Relaxed structures from a DFT study of a Si dangling bond (backed by two Si and one O) near the interface of SiO2 on Si(001)

They can include metastable forms and reference structures, such as a clean host or a free molecule. Learned potentials proposed many of the starting structures, and made any amorphous part.

A reaction's end (H6O86Si166), relaxed in r2SCAN:
258
Lattice="12.1738 0 0 0 12.1738 0 -0.3008 0.1299 29.8115" pbc="T T T"
O 5.981 6.07 0.096
Si 9.365 11.249 0.113
O 3.82 1.39 0.207
Si 2.469 8.951 0.404
Si 2.27 0.923 0.538
O 10.425 10.09 0.478
Si 4.493 5.552 0.636
Si 11.734 7.677 0.628
Si 7.121 10.566 0.63
Si 5.298 1.923 0.697
Si 11.916 3.909 0.731
Si 7.47 6.615 0.666
Si 9.569 3.285 0.892
O 9.883 0.308 1.008
Si 2.33 10.982 1.682
Si 3.526 7.34 1.822
Si 6.121 0.081 1.925
Si 1.123 2.433 1.948
Si 7.213 8.587 1.93
Si 10.916 9.431 1.923
Si 8.421 4.966 2.034
Si 12.108 5.869 1.98
Si 4.829 3.737 2.069
Si 9.668 1.396 2.218
Si 4.181 11.561 3.149
Si 5.334 8.008 3.24
Si 0.521 10.417 3.165
Si 2.926 3.14 3.316
Si 1.771 6.641 3.259
Si 9.048 9.093 3.331
Si 7.811 0.69 3.436
Si 11.588 1.782 3.449
Si 6.65 4.285 3.411
Si 10.255 5.555 3.386
Si 1.131 8.549 4.544
Si 3.551 1.22 4.566
Si 5.998 6.179 4.644
Si 4.759 9.803 4.631
Si 10.88 3.679 4.696
Si 2.368 4.917 4.723
Si 8.448 10.961 4.672
Si -0.043 12.11 4.725
Si 7.209 2.482 4.791
Si 9.657 7.343 4.761
Si 1.784 0.609 6.022
Si 5.336 1.835 6.026
Si 4.205 5.529 6.042
Si 11.527 7.972 6.021
Si 2.935 9.156 5.975
Si 6.601 10.369 6.015
Si 9.068 3.073 6.083
Si 0.524 4.306 6.05
Si 7.805 6.736 6.062
Si 10.267 11.557 6.052
Si 9.673 1.23 7.404
Si 1.144 2.455 7.374
Si 4.777 3.677 7.387
Si 8.43 4.904 7.419
Si -0.071 6.136 7.395
Si 3.569 7.353 7.383
Si 7.209 8.56 7.414
Si 10.884 9.756 7.424
Si 2.361 10.965 7.385
Si 5.99 12.195 7.385
Si 7.826 0.639 8.742
Si 2.957 3.079 8.747
Si 11.497 1.856 8.753
Si 6.599 4.274 8.766
Si 10.272 5.525 8.755
Si 1.753 6.728 8.754
Si 5.39 7.939 8.771
Si 9.046 9.146 8.777
Si 0.535 10.393 8.766
Si 4.175 11.57 8.753
Si -0.075 0.051 10.128
Si 3.562 1.244 10.096
Si 7.235 2.462 10.122
Si 10.899 3.696 10.113
Si 2.367 4.901 10.12
Si 5.985 6.096 10.142
Si 9.639 7.307 10.143
Si 1.126 8.548 10.105
Si 4.784 9.761 10.124
Si 8.437 10.996 10.11
Si 1.75 0.656 11.49
Si 5.394 1.84 11.451
Si 9.067 3.106 11.476
Si 0.565 4.278 11.488
Si 4.161 5.504 11.53
Si 7.813 6.688 11.517
Si 11.477 7.936 11.469
Si 2.949 9.139 11.46
Si 6.61 10.389 11.467
Si 10.259 11.62 11.47
Si 9.683 1.3 12.829
Si 4.799 3.639 12.844
Si -0.031 6.113 12.822
Si 7.193 8.552 12.809
Si 10.827 9.764 12.794
Si 2.321 10.958 12.787
Si 5.995 12.214 12.832
Si 1.185 2.477 12.901
Si 8.453 4.876 12.926
Si 3.527 7.351 12.883
Si 0.483 10.354 14.118
Si 4.14 11.545 14.135
Si 7.838 0.711 14.156
Si 11.509 1.864 14.225
Si 10.356 5.549 14.208
Si 5.38 7.977 14.19
Si 8.977 9.222 14.153
Si 3.053 3.008 14.29
Si 6.573 4.232 14.268
Si 1.718 6.722 14.285
Si 5.987 6.151 15.514
Si 9.715 7.436 15.486
Si 8.47 11.105 15.491
Si 11.978 12.123 15.491
Si 3.581 1.093 15.629
Si 10.964 3.714 15.607
Si 2.509 4.894 15.601
Si 1.013 8.581 15.597
Si 4.778 9.785 15.569
Si 7.114 2.365 15.703
Si 8.878 3.552 16.714
Si 7.956 6.556 16.693
Si 1.741 0.107 16.795
Si 2.819 9.371 16.832
Si 6.492 10.91 16.754
Si 0.701 4.336 16.943
Si 5.538 1.021 16.997
Si 4.301 5.575 17.031
Si 11.2 8.58 16.952
Si 10.212 11.661 17.015
O 8.332 5.015 17.203
O 2.326 10.843 17.34
O 10.685 10.055 17.367
O 0.408 5.808 17.587
H 4.777 4.356 17.754
O 7.833 7.545 17.984
O 1.284 0.794 18.205
O 1.041 3.388 18.237
O 3.053 8.436 18.18
O 6.916 10.122 18.155
O 9.237 3.035 18.398
O 11.31 7.862 18.429
H 9.539 2.091 18.466
Si 4.13 7.313 18.659
Si 11.719 6.367 18.823
Si 7.026 8.657 18.829
O 10.398 5.427 18.953
O 5.522 8.085 18.987
Si 1.606 2.11 19.054
Si 4.621 1.351 19.194
O 3.216 2.21 19.259
Si 9.692 4.176 19.63
O 4.344 12.03 19.809
O 3.699 6.72 20.138
O 5.655 2.136 20.178
O 0.395 6.309 20.176
O 7.822 8.804 20.227
O 8.374 4.62 20.385
O 0.808 1.981 20.466
O 10.735 3.333 20.46
H 2.138 11.023 20.573
O 6.057 5.715 20.784
Si 3.469 11.395 21.043
O 8.035 1.48 21.065
H 2.399 7.962 21.076
O 8.71 11.14 21.137
O 10.614 0.84 21.164
Si 11.562 2.161 21.202
Si 4.693 6.359 21.386
Si 6.572 2.022 21.502
Si 7.256 4.925 21.512
Si 8.112 9.693 21.544
Si 9.119 0.426 21.66
Si 0.532 6.938 21.656
O 1.706 8.04 21.74
O 4.202 10.095 21.672
O 11.309 7.64 22.047
O 6.751 3.512 22.115
O 3.358 0.352 22.203
O 5.067 7.699 22.198
O 4.001 5.242 22.322
O 6.715 9.829 22.332
O 9.188 9.03 22.53
O 5.881 1.067 22.623
O 0.782 5.675 22.636
Si 5.227 9.261 22.589
O 11.78 2.667 22.716
O 7.796 5.848 22.725
Si 4.353 1.132 23.201
O 3.923 2.684 23.157
O 9.964 4.568 23.18
Si 10.391 8.232 23.223
O 9.02 0.535 23.273
Si 3.877 4.228 23.578
Si 8.952 5.649 23.846
Si 10.996 3.518 23.852
O 9.742 7.029 24.105
Si 1.079 5.306 24.173
O 11.294 9.143 24.217
O 4.967 9.429 24.188
O 2.449 4.48 24.279
O 11.303 0.246 24.451
Si 9.849 0.935 24.594
O 4.259 0.453 24.676
O 10.093 2.526 24.744
O -0.101 4.337 24.734
O 5.043 4.513 24.672
O 1.157 6.666 25.024
O 1.705 11.997 24.951
O 4.803 7.052 25.123
O 8.366 5.103 25.239
Si 5.431 8.507 25.444
O 7.059 8.496 25.589
Si 0.228 12.16 25.596
Si 11.182 9.377 25.827
Si 3.095 12.278 25.751
O 9.074 0.446 25.898
Si 4.942 5.62 25.853
O 9.588 9.426 26.081
O -0.241 10.752 26.286
Si 1.124 7.377 26.475
O 2.263 8.525 26.498
O 0.32 1.319 26.556
O 11.867 8.133 26.626
Si 8.071 9.265 26.607
O 2.916 1.398 26.719
Si 7.746 5.074 26.73
O 6.277 5.743 26.743
O 3.316 11.007 26.718
O 3.669 5.252 26.755
O 7.456 10.753 26.801
O 4.821 8.973 26.875
O 7.462 3.552 27.176
Si 8.278 12.093 27.182
Si 3.326 9.482 27.252
Si 1.564 1.927 27.452
O 1.751 3.549 27.607
O 1.383 6.208 27.586
O 7.271 1.036 27.75
O 8.737 5.882 27.73
Si 2.476 5.006 27.808
O 8.169 8.471 28.009
Si 7.288 2.517 28.399
O 9.323 11.722 28.357
Si 8.741 7.151 28.778
O 3.022 9.388 28.84
O 1.279 1.207 28.876
H -0.159 4.278 29.132
O 5.895 2.612 29.236
H 6.037 10.483 29.195
O 8.566 2.798 29.341
O 3.166 5.156 29.268
O 10.271 7.424 29.311
O 0.673 8.458 29.808

A reaction's end (H6O86Si166), relaxed in r2SCAN:
258
Lattice="12.1738 0 0 0 12.1738 0 -0.3008 0.1299 29.8115" pbc="T T T"
O 0.976 8.326 -0.002
O 5.981 6.069 0.1
Si 9.367 11.249 0.107
O 3.818 1.387 0.209
Si 2.471 8.949 0.403
Si 2.268 0.923 0.538
O 10.426 10.09 0.476
Si 4.492 5.552 0.635
Si 11.736 7.677 0.63
Si 7.122 10.565 0.627
Si 5.296 1.919 0.698
Si 11.916 3.908 0.73
Si 7.468 6.618 0.673
Si 9.568 3.284 0.89
O 9.883 0.307 1.005
Si 2.33 10.981 1.68
Si 3.527 7.339 1.823
Si 6.121 0.077 1.923
Si 1.122 2.433 1.948
Si 7.211 8.589 1.932
Si 10.915 9.432 1.921
Si 8.421 4.965 2.034
Si 12.11 5.868 1.981
Si 4.828 3.735 2.068
Si 9.668 1.394 2.215
Si 4.18 11.558 3.146
Si 5.333 8.008 3.241
Si 0.522 10.415 3.164
Si 2.926 3.139 3.314
Si 1.772 6.639 3.258
Si 9.048 9.092 3.33
Si 7.812 0.687 3.432
Si 11.588 1.78 3.447
Si 6.65 4.282 3.409
Si 10.256 5.553 3.385
Si 1.131 8.547 4.543
Si 3.551 1.218 4.562
Si 5.999 6.176 4.642
Si 4.757 9.802 4.63
Si 10.882 3.676 4.693
Si 2.371 4.915 4.722
Si 8.448 10.96 4.67
Si -0.043 12.108 4.723
Si 7.21 2.479 4.787
Si 9.659 7.341 4.759
Si 1.785 0.607 6.019
Si 5.337 1.832 6.021
Si 0.527 4.303 6.047
Si 4.208 5.526 6.04
Si 11.528 7.969 6.02
Si 2.935 9.153 5.975
Si 6.6 10.367 6.013
Si 10.266 11.555 6.048
Si 9.069 3.07 6.079
Si 7.807 6.733 6.059
Si 9.673 1.227 7.4
Si 1.148 2.452 7.371
Si 4.78 3.673 7.383
Si 8.432 4.899 7.414
Si -0.069 6.132 7.392
Si 3.571 7.349 7.381
Si 7.21 8.557 7.409
Si 10.883 9.754 7.419
Si 2.362 10.964 7.383
Si 5.99 12.193 7.381
Si 7.826 0.637 8.737
Si 11.498 1.855 8.745
Si 2.962 3.074 8.745
Si 6.603 4.268 8.761
Si 10.273 5.518 8.75
Si 1.757 6.719 8.751
Si 5.394 7.936 8.769
Si 9.046 9.143 8.773
Si 0.534 10.392 8.76
Si 4.176 11.571 8.751
Si -0.071 0.052 10.12
Si 3.569 1.243 10.1
Si 7.236 2.457 10.121
Si 10.899 3.689 10.111
Si 2.372 4.891 10.12
Si 5.988 6.089 10.134
Si 9.637 7.3 10.135
Si 1.127 8.544 10.093
Si 4.79 9.762 10.119
Si 8.437 10.995 10.103
Si 2.951 9.135 11.443
Si 1.75 0.659 11.486
Si 5.399 1.839 11.459
Si 9.067 3.099 11.475
Si 0.567 4.263 11.484
Si 4.171 5.49 11.525
Si 7.815 6.675 11.511
Si 11.48 7.921 11.454
Si 6.612 10.394 11.467
Si 10.26 11.628 11.457
Si 9.682 1.294 12.834
Si -0.035 6.098 12.811
Si 7.186 8.545 12.792
Si 10.834 9.762 12.758
Si 2.338 10.958 12.77
Si 6.008 12.218 12.846
Si 1.181 2.468 12.912
Si 4.809 3.635 12.858
Si 8.445 4.864 12.926
Si 3.534 7.346 12.857
Si 8.987 9.226 14.112
Si 0.49 10.346 14.081
Si 4.142 11.552 14.136
Si 7.844 0.729 14.185
Si 11.497 1.865 14.239
Si 10.363 5.501 14.196
Si 5.371 7.98 14.174
Si 3.051 3.006 14.295
Si 6.581 4.22 14.291
Si 1.735 6.689 14.251
Si 9.697 7.414 15.413
Si 5.976 6.164 15.498
Si 1.078 8.573 15.535
Si 8.464 11.075 15.478
Si 11.993 12.095 15.47
Si 3.582 1.093 15.636
Si 10.923 3.692 15.647
Si 2.505 4.889 15.611
Si 4.79 9.791 15.56
Si 7.157 2.388 15.76
Si 7.941 6.595 16.663
Si 1.742 0.104 16.798
Si 11.277 8.418 16.832
Si 2.844 9.373 16.833
Si 6.486 10.93 16.764
Si 8.893 3.55 16.904
Si 0.677 4.324 16.932
Si 5.543 1.039 17
Si 4.305 5.577 17.029
Si 10.181 11.764 16.951
O 8.31 5.074 17.134
O 2.309 10.829 17.341
O 10.723 9.978 17.42
O 0.372 5.793 17.587
H 4.793 4.356 17.74
O 7.857 7.628 17.926
O 1.26 0.785 18.2
O 1.048 3.381 18.217
O 3.067 8.434 18.175
O 6.894 10.161 18.178
O 11.349 7.862 18.38
H 10.679 9.884 18.384
O 9.23 3.128 18.451
Si 4.141 7.308 18.664
Si 11.71 6.352 18.847
Si 7.028 8.682 18.822
Si 1.588 2.106 19.05
O 10.362 5.504 19.02
O 5.539 8.078 18.979
Si 4.612 1.349 19.199
O 3.201 2.195 19.239
Si 9.671 4.168 19.616
O 4.332 12.025 19.809
O 3.709 6.729 20.144
O 5.622 2.143 20.192
O 0.436 6.364 20.166
O 7.851 8.825 20.207
O 0.797 1.989 20.46
O 10.778 3.441 20.505
O 8.404 4.654 20.463
H 2.131 11.018 20.581
O 6.064 5.725 20.802
Si 3.461 11.399 21.05
O 10.596 0.888 21.138
O 8 1.477 21.075
H 2.421 7.976 21.12
O 8.739 11.148 21.118
Si 11.545 2.212 21.187
Si 4.701 6.364 21.397
Si 6.55 2.034 21.511
Si 7.26 4.931 21.541
Si 8.121 9.711 21.536
Si 9.115 0.452 21.641
Si 0.542 6.956 21.665
O 4.197 10.102 21.681
O 1.72 8.053 21.777
O 11.318 7.668 22.04
O 6.722 3.52 22.13
O 3.341 0.357 22.205
O 5.067 7.71 22.203
O 3.994 5.252 22.328
O 6.716 9.843 22.308
O 9.19 9.039 22.526
O 5.86 1.073 22.631
O 0.771 5.683 22.636
Si 5.232 9.271 22.589
O 11.78 2.658 22.726
O 7.76 5.849 22.782
Si 4.335 1.139 23.205
O 3.899 2.689 23.164
O 9.955 4.57 23.194
Si 10.392 8.24 23.222
O 9.026 0.533 23.259
Si 3.87 4.234 23.582
Si 10.992 3.515 23.85
Si 8.95 5.651 23.862
O 9.747 7.034 24.098
Si 1.069 5.31 24.174
O 11.291 9.15 24.221
O 4.986 9.438 24.189
O 2.444 4.496 24.284
O 11.297 0.239 24.455
Si 9.845 0.933 24.585
O 4.247 0.455 24.678
O 10.09 2.522 24.748
O -0.106 4.338 24.735
O 5.037 4.513 24.676
O 1.143 6.673 25.023
O 1.698 11.995 24.958
O 4.804 7.055 25.122
O 8.392 5.112 25.269
Si 5.436 8.508 25.444
O 7.063 8.491 25.595
Si 0.221 12.162 25.601
Si 11.18 9.381 25.832
Si 3.088 12.278 25.756
O 9.06 0.439 25.885
Si 4.943 5.623 25.852
O 9.586 9.426 26.088
O -0.245 10.755 26.296
Si 1.12 7.379 26.474
O 2.262 8.525 26.497
O 0.315 1.322 26.559
O 11.864 8.138 26.633
Si 8.071 9.262 26.613
O 2.911 1.397 26.725
Si 7.746 5.074 26.743
O 6.278 5.747 26.743
O 3.314 11.007 26.723
O 3.671 5.259 26.76
O 7.452 10.748 26.808
O 4.821 8.974 26.873
O 7.452 3.552 27.181
Si 8.276 12.091 27.176
Si 3.327 9.481 27.251
Si 1.558 1.93 27.452
O 1.75 3.551 27.609
O 1.381 6.21 27.585
O 7.27 1.033 27.75
Si 2.475 5.009 27.808
O 8.729 5.872 27.759
O 8.17 8.468 28.015
Si 7.285 2.513 28.399
O 9.324 11.724 28.352
Si 8.74 7.152 28.789
O 3.024 9.383 28.84
O 1.273 1.212 28.879
H -0.157 4.276 29.132
O 5.894 2.607 29.239
H 6.034 10.477 29.195
O 8.564 2.794 29.342
O 3.162 5.157 29.27
O 10.272 7.423 29.317

A reaction's end (H6O86Si166), relaxed in r2SCAN:
258
Lattice="12.1738 0 0 0 12.1738 0 -0.3008 0.1299 29.8115" pbc="T T T"
O 0.971 8.321 0
O 5.985 6.068 0.101
Si 9.372 11.258 0.081
O 3.824 1.389 0.211
Si 2.467 8.939 0.403
O 10.435 10.107 0.462
Si 2.276 0.92 0.554
Si 4.498 5.549 0.644
Si 11.731 7.679 0.639
Si 7.127 10.569 0.619
Si 5.305 1.915 0.701
Si 11.922 3.914 0.733
Si 7.47 6.615 0.68
Si 9.571 3.29 0.886
O 9.876 0.327 0.97
Si 2.339 10.976 1.683
Si 3.529 7.338 1.827
Si 6.129 0.077 1.928
Si 7.215 8.594 1.93
Si 10.915 9.446 1.914
Si 1.129 2.438 1.953
Si 8.425 4.965 2.039
Si 12.11 5.872 1.991
Si 4.837 3.733 2.072
Si 9.672 1.395 2.203
Si 5.336 8.014 3.243
Si 0.525 10.419 3.164
Si 4.187 11.561 3.154
Si 2.933 3.144 3.321
Si 1.775 6.643 3.267
Si 9.051 9.102 3.328
Si 7.821 0.692 3.433
Si 11.588 1.782 3.445
Si 6.654 4.287 3.418
Si 10.256 5.556 3.394
Si 1.133 8.553 4.55
Si 3.558 1.224 4.571
Si 6.002 6.185 4.649
Si 4.762 9.806 4.638
Si 10.885 3.678 4.699
Si 2.376 4.921 4.731
Si 8.453 10.967 4.675
Si -0.038 12.114 4.725
Si 7.218 2.484 4.794
Si 9.66 7.351 4.762
Si 1.789 0.615 6.026
Si 5.344 1.843 6.031
Si 11.529 7.978 6.027
Si 2.937 9.163 5.982
Si 6.605 10.377 6.02
Si 9.074 3.079 6.089
Si 0.529 4.31 6.055
Si 4.211 5.538 6.05
Si 7.809 6.747 6.068
Si 10.271 11.564 6.053
Si 9.679 1.236 7.408
Si 1.152 2.46 7.38
Si 4.788 3.687 7.396
Si 8.437 4.914 7.424
Si -0.068 6.142 7.401
Si 3.572 7.363 7.392
Si 7.211 8.57 7.422
Si 10.886 9.764 7.427
Si 2.365 10.973 7.393
Si 5.995 12.203 7.391
Si 7.832 0.648 8.748
Si 11.502 1.865 8.757
Si 2.966 3.086 8.754
Si 6.61 4.289 8.777
Si 10.275 5.534 8.764
Si 1.755 6.737 8.762
Si 5.392 7.954 8.783
Si 9.049 9.158 8.784
Si 0.535 10.405 8.77
Si 4.18 11.582 8.762
Si -0.071 0.062 10.135
Si 3.571 1.253 10.111
Si 7.243 2.471 10.13
Si 10.901 3.701 10.12
Si 2.374 4.908 10.125
Si 1.123 8.562 10.11
Si 4.789 9.779 10.142
Si 8.442 11.009 10.118
Si 5.997 6.116 10.154
Si 9.643 7.321 10.152
Si 1.751 0.67 11.499
Si 5.406 1.848 11.466
Si 9.07 3.112 11.488
Si 0.569 4.283 11.49
Si 4.172 5.512 11.529
Si 7.823 6.715 11.537
Si 11.478 7.951 11.481
Si 2.941 9.161 11.466
Si 6.62 10.408 11.485
Si 10.262 11.638 11.48
Si -0.032 6.117 12.818
Si 7.221 8.589 12.841
Si 10.831 9.787 12.808
Si 2.317 10.978 12.807
Si 6.016 0.056 12.86
Si 9.682 1.307 12.852
Si 1.178 2.485 12.913
Si 4.808 3.649 12.851
Si 8.451 4.887 12.928
Si 3.535 7.367 12.866
Si 0.475 10.377 14.145
Si 4.148 11.56 14.145
Si 7.851 0.729 14.21
Si 10.357 5.544 14.201
Si 5.378 8.005 14.176
Si 9.005 9.275 14.208
Si 11.503 1.88 14.25
Si 3.054 3.016 14.288
Si 6.577 4.241 14.278
Si 1.735 6.72 14.26
Si 5.976 6.179 15.486
Si 9.742 7.437 15.47
Si 11.966 12.147 15.539
Si 3.587 1.109 15.637
Si 10.914 3.721 15.623
Si 2.505 4.901 15.592
Si 1.047 8.571 15.57
Si 4.796 9.802 15.575
Si 8.507 11.158 15.597
Si 7.143 2.406 15.741
Si 7.948 6.602 16.641
Si 1.757 0.101 16.792
Si 2.837 9.365 16.822
Si 6.487 10.94 16.79
Si 8.879 3.563 16.865
Si 0.669 4.335 16.897
Si 11.264 8.521 16.932
Si 5.545 1.056 16.994
Si 4.304 5.577 17.011
O 8.29 5.076 17.14
Si 10.293 11.608 17.184
O 10.745 9.99 17.329
O 2.331 10.832 17.332
O 0.396 5.785 17.592
H 4.797 4.36 17.726
O 7.824 7.622 17.913
O 1.312 0.757 18.23
O 1.02 3.36 18.175
O 3.059 8.431 18.176
O 6.859 10.16 18.217
O 9.215 3.13 18.425
O 11.408 7.881 18.439
Si 4.125 7.296 18.649
Si 11.723 6.364 18.831
Si 7.004 8.665 18.814
Si 1.61 2.118 19.003
O 10.347 5.534 18.971
O 5.518 8.059 18.996
Si 4.61 1.388 19.176
O 3.204 2.248 19.246
Si 9.63 4.221 19.545
H 10.529 0.513 19.808
O 4.338 12.071 19.811
O 3.688 6.703 20.132
O 5.594 2.2 20.193
O 0.416 6.272 20.177
O 7.817 8.757 20.217
O 0.78 2.003 20.421
O 8.387 4.672 20.44
O 10.738 3.479 20.455
H 2.16 10.998 20.568
O 10.513 0.846 20.779
O 6.047 5.723 20.802
O 7.954 1.478 21.038
Si 3.48 11.409 21.037
Si 11.534 2.276 21.079
H 2.412 7.91 21.071
O 8.675 11.109 21.067
Si 4.678 6.359 21.386
Si 6.508 2.065 21.504
Si 7.255 4.949 21.531
Si 8.116 9.639 21.524
Si 9.003 0.403 21.566
Si 0.553 6.893 21.655
O 4.251 10.135 21.674
O 1.743 7.976 21.762
O 6.745 3.53 22.138
O 11.347 7.618 22.065
O 3.332 0.356 22.205
O 5.039 7.707 22.192
O 3.994 5.242 22.334
O 6.747 9.788 22.351
O 9.245 9.046 22.491
O 5.858 1.078 22.622
O 0.779 5.612 22.625
Si 5.236 9.258 22.591
O 11.573 2.486 22.661
O 7.767 5.861 22.769
O 9.183 0.551 23.138
Si 4.329 1.13 23.207
O 3.904 2.682 23.166
O 9.941 4.552 23.194
Si 10.417 8.223 23.22
Si 3.884 4.228 23.589
Si 10.936 3.454 23.826
Si 8.943 5.652 23.861
O 9.744 7.03 24.095
Si 1.065 5.248 24.164
O 11.298 9.138 24.23
O 4.976 9.425 24.19
O 2.465 4.485 24.306
O 11.318 0.218 24.477
Si 9.865 0.895 24.57
O 4.252 0.439 24.675
O -0.076 4.194 24.655
O 5.054 4.495 24.682
O 10.049 2.487 24.762
O 1.061 6.598 25.034
O 1.705 11.975 24.961
O 4.809 7.032 25.1
O 8.389 5.108 25.264
Si 5.432 8.486 25.438
O 7.06 8.476 25.586
Si 0.239 12.135 25.627
O 8.997 0.352 25.788
Si 11.176 9.36 25.844
Si 3.098 12.25 25.758
Si 4.949 5.612 25.854
O 9.58 9.418 26.086
O -0.24 10.73 26.312
Si 1.101 7.339 26.473
O 2.255 8.478 26.466
O 0.328 1.299 26.573
O 11.855 8.114 26.642
Si 8.064 9.243 26.614
O 2.924 1.362 26.736
Si 7.748 5.074 26.746
O 6.283 5.754 26.743
O 3.316 10.963 26.704
O 3.677 5.253 26.76
O 7.432 10.723 26.818
O 4.811 8.931 26.869
Si 8.265 12.07 27.148
O 7.447 3.553 27.173
Si 3.313 9.437 27.236
Si 1.577 1.908 27.467
O 1.772 3.53 27.605
O 1.381 6.182 27.589
O 7.29 1.041 27.709
Si 2.487 4.992 27.815
O 8.739 5.866 27.756
O 8.167 8.45 28.012
O 9.331 11.725 28.314
Si 7.293 2.509 28.392
Si 8.742 7.14 28.798
O 3.002 9.351 28.82
O 1.282 1.196 28.89
H -0.148 4.286 29.136
O 5.902 2.584 29.231
H 6.026 10.485 29.194
O 8.57 2.801 29.329
O 3.172 5.147 29.273
O 10.272 7.421 29.319
